Simulation summary

HSE06-D3(BJ)//r2SCAN+rVV10 run on amorphous SiO2 with 4.1 OH/nm², reaction C6H4N3* + H* → benzotriazole at a full inhibitor layer of benzotriazole (bound by benzotriazole + OH* → C6H4N3* + H2O; 2.1 per nm²), 1.45 nm² cell (remark: r2SCAN+rVV10 missed its lab check on layers' densities and losses; one patch of a glass that a learned potential made; the saddle covers only part of the step; the slab has a lower form) finished: activation barrier = 1.97 eV
HSE06-D3(BJ)//r2SCAN+rVV10 run on Si(001) 2×1 surface without co-adsorbates, reaction PHC(CH3)3* → PH* + H* + CH2C(CH3)2(g) (β-hydride elimination; the group's β H atom goes to a surface Si atom that is three or more bonds from its site) at the two atoms of one dimer (Si-PHC(CH3)3 and Si-H), 2.36 nm² cell (remark: not checked against measurements; the surface rearranged as it relaxed) finished: activation energy = 1.99 eV, reverse activation energy from the adsorbed products = 1.54 eV